First-principles data

Formula & Case & Theory & Remark & Result \\
\hline
gas-phase ligand exchange Rh(acac)(cod) + Al(CH3)3 → Rh(CH3)(cod) + Al(acac)(CH3)2 & acac: acetylacetonate, cod: 1,5-cyclooctadiene & PBE0-D3(BJ)//ωB97X-D3(BJ) & not checked against measurements; one step's saddle wasn't found in DFT & relative enthalpy ΔH of the singlet TS in step 2 of 2 at 298 K (separated reactants as zero) -79.6 kJ mol⁻¹ \\
gas-phase ligand exchange Mo(N(CH3)2)4 + BH3 → MoH(N(CH3)2)3 + BH2N(CH3)2 & - & PW6B95-D3(BJ)//ωB97X-D3(BJ) & not checked against measurements & H(TS) − H(separated reactants) at 298 K for triplet step 2 of 2 -99.8 kJ mol⁻¹ \\
gas-phase reaction HN(CH3)2 + SiCl(OSiH3)3 → HCl + Si(OSiH3)3(N(CH3)2) & second reactant: a molecular model of a chloride; surface modeled: silica & PW6B95-D3(BJ)//ωB97X-D3(BJ) & not checked against measurements & relative enthalpy ΔH of the singlet TS in step 2 of 2 at 298 K (separated reactants as zero) -7.0 kJ mol⁻¹ \\
the gas-phase oxidative addition Co(CO)3 + H2 → CoH2(CO)3 & - & PW6B95-D3(BJ)//ωB97X-D3(BJ) & the same calculation in ωB97M-V missed its lab check on activation energies; a lower saddle may exist & transition-state enthalpy at 298 K (relative to the separated reactants, doublet path, step 2 of 2) 44.0 kJ/mol \\
gas-phase ligand exchange Pt(CH3)2(cod) + Si2H6 → PtH(CH3)(cod) + CH3SiH2SiH3 & cod: 1,5-cyclooctadiene & PBE0-D3(BJ)//ωB97X-D3(BJ) & not checked against measurements; part of the path wasn't followed, so the barrier may be higher & relative enthalpy ΔH of the singlet TS in step 1 of 2 at 298 K (separated reactants as zero) 46.0 kJ mol⁻¹ \\
the gas-phase addition WO2Cl2 + HCHO → W(HCOO)(OH)Cl2 & - & PBE0-D3(BJ)//ωB97X-D3(BJ) & not checked against measurements; strong spin-orbit coupling is left out & relative enthalpy ΔH of the singlet TS in step 2 of 2 at 298 K (separated reactants as zero) 184.5 kJ mol⁻¹ \\
exchange reaction RhCl(CO)₂(g) + AlH(CH₃)₂(g) → RhH(CO)₂(g) + Al(CH₃)₂Cl(g) & - & ωB97M-V//ωB97X-D3(BJ) & not checked against measurements & relative enthalpy ΔH of the singlet TS in step 2 of 2 at 298 K (separated reactants as zero) -198.0 kJ mol⁻¹ \\
gas-phase oxidative addition Mo(CH2CHCH2)Cp(CO) + Si2H6 → Mo(CH2CHCH2)(SiH3)2Cp(CO) & - & ωB97M-V//ωB97X-D3(BJ) & this method missed its lab check on activation energies; part of the path wasn't followed, so the barrier may be higher & relative enthalpy ΔH of the singlet TS in step 1 of 2 at 298 K (separated reactants as zero) -2.8 kJ mol⁻¹ \\
exchange reaction WOF₄(g) + AlH₃(g) → WH(O)F₃(g) + AlH₂F(g) & - & r²SCAN-D4//ωB97X-D3(BJ) & not checked against measurements & relative enthalpy ΔH of the singlet TS in step 2 of 2 at 298 K (separated reactants as zero) -88.2 kJ mol⁻¹ \\
the gas-phase ligand exchange RuF5 + AlH3 → RuHF4 + AlH2F & - & PW6B95-D3(BJ)//ωB97X-D3(BJ) & not checked against measurements; part of the path wasn't followed, so the barrier may be higher & transition-state enthalpy at 298 K (relative to the separated reactants, quartet path) -43.0 kJ/mol \\
gas-phase silylation Pt(acac)2 + SiH4 → Pt(SiH3)(acac) + Hacac & Hacac: acetylacetone (enol), acac: acetylacetonate & PBE0-D3(BJ)//ωB97X-D3(BJ) & not checked against measurements; a far lower saddle may exist & relative enthalpy ΔH of the singlet TS in step 2 of 2 at 298 K (separated reactants as zero) 41.2 kJ mol⁻¹ \\
exchange reaction SiCl₄(g) + AlH(CH₃)₂(g) → SiHCl₃(g) + Al(CH₃)₂Cl(g) & - & r²SCAN-D4//ωB97X-D3(BJ) & not checked against measurements & relative enthalpy ΔH of the singlet TS in step 1 of 2 at 298 K (separated reactants as zero) -4.0 kJ mol⁻¹ \\
the gas-phase silylation Rh(C2H4)2(acac) + SiH4 → Rh(C2H4)2(SiH3) + Hacac & Hacac: acetylacetone (enol), acac: acetylacetonate & r²SCAN-D4//ωB97X-D3(BJ) & not checked against measurements & relative enthalpy ΔH of the singlet TS in step 1 of 2 at 298 K (separated reactants as zero) 14.1 kJ mol⁻¹ \\
the gas-phase ligand exchange Ir(hfac)(CO)2 + AlH3 → IrH(CO)2 + AlH2(hfac) & hfac: hexafluoroacetylacetonate & ωB97M-V//ωB97X-D3(BJ) & not checked against measurements & relative enthalpy ΔH of the singlet TS in step 2 of 2 at 298 K (separated reactants as zero) -114.6 kJ mol⁻¹ \\
formation of CoH(SiHCl₂)(CO)₂(NO) from Co(CO)₂(NO) and SiH₂Cl₂ by gas-phase oxidative addition & - & r²SCAN-D4//ωB97X-D3(BJ) & the same calculation in ωB97M-V missed its lab check on activation energies; spin-contaminated; part of the path wasn't followed, so the barrier may be higher & enthalpy barrier at 298 K for the singlet channel relative to the free reactants -79.6 kJ mol⁻¹ \\
gas-phase reaction between GeH₄ and GeH₂ yielding the insertion product GeH₃GeH₃ & - & ωB97M-V//ωB97X-D3(BJ) & this method missed its lab check on activation energies; part of the path wasn't followed, so the barrier may be higher & enthalpy barrier at 298 K for the singlet channel relative to the free reactants -23.2 kJ mol⁻¹ \\